Calculated properties

[HSE06-D3//r2SCAN+rVV10] SiH3(NMe2) adsorbed on bare AlN(10-10), coverage 1.08 per nm², reacted: split into SiC2H8N (on Al and N) and H (on Al), 1 Si-H bond opened (remark: not checked against measurements; other products may be lower): reactive adsorption energy from the gas (negative if exothermic) = -4.24 eV